First-principles data

Compound	Space group	expt.	Theory	Result
Cr<sub>2</sub>SeS<sub>2</sub>	C2/m	-	r2SCAN+rVV10	volumetric mass density 4.48 g/cm3; energy relative to competing phases 42 meV/atom; cohesive energy E<sub>c</sub> 4.21 eV/atom
Th3O4Br4	C2/m	-	r2SCAN meta-GGA	volumetric mass density 6.41 g/cm3; energy relative to competing phases 45 meV/atom; cohesive energy E<sub>c</sub> 6.31 eV/atom
Ca5Sn2As6	Pbam	-	r2SCAN meta-GGA	volumetric mass density 4.38 g/cm3; energy relative to competing phases 10 meV/atom; cohesive energy E<sub>c</sub> 3.65 eV/atom
SiO2	I-42d	SiO2 (phase not stated): density = 2.65 g/cm³ (crystalline); SiO2 (α-quartz, P3121): cohesive energy = 6.3861 eV per atom (0 K)	r2SCAN meta-GGA	volumetric mass density 2.23 g/cm3; cohesive energy E<sub>c</sub> 6.47 eV/atom
MnAlB	Cmcm	-	DFT (PBE)	volumetric mass density 5.01 g/cm3; energy relative to competing phases 70 meV/atom; cohesive energy E<sub>c</sub> 4.85 eV/atom; N(E<sub>F</sub>) 0.44 per eV per atom
Zr3PdN	I4/mcm	-	r2SCAN+rVV10	volumetric mass density 7.65 g/cm3; energy relative to competing phases 67 meV/atom; cohesive energy E<sub>c</sub> 6.54 eV/atom; N(E<sub>F</sub>) 0.88 per eV per atom
B32 LiZn	-	-	r2SCAN meta-GGA	volumetric mass density 4.24 g/cm3; cohesive energy E<sub>c</sub> 1.73 eV/atom; N(E<sub>F</sub>) 0.293 per eV per atom
Bi2O2(BO3)	Cmc21	-	r2SCAN meta-GGA	volumetric mass density 8.25 g/cm3; energy relative to competing phases 77 meV/atom; cohesive energy E<sub>c</sub> 4.70 eV/atom; N(E<sub>F</sub>) 0.28 per eV per atom
CsBaP	P4/nmm	-	r2SCAN meta-GGA	volumetric mass density 3.87 g/cm3; energy relative to competing phases 33 meV/atom; cohesive energy E<sub>c</sub> 2.89 eV/atom
NaMg<sub>2</sub>Pd<sub>2</sub>Pt	P4/mmm	-	r2SCAN meta-GGA	volumetric mass density 8.05 g/cm3; energy relative to competing phases 38 meV/atom; cohesive energy E<sub>c</sub> 3.63 eV/atom; N(E<sub>F</sub>) 0.22 per eV per atom
calcium monoaluminate (CaAl<sub>2</sub>O<sub>4</sub>)	C2	CaAl2O4 (P21/c): density = 2.98 g/cm³ (printed as relative density)	r2SCAN meta-GGA	volumetric mass density 2.92 g/cm3; energy relative to competing phases 38 meV/atom; cohesive energy E<sub>c</sub> 6.24 eV/atom
LiRh<sub>2</sub>Ge	Fm-3m	-	r2SCAN meta-GGA	volumetric mass density 9.42 g/cm3; energy relative to competing phases -209 meV/atom; cohesive energy E<sub>c</sub> 4.76 eV/atom; N(E<sub>F</sub>) 0.25 per eV per atom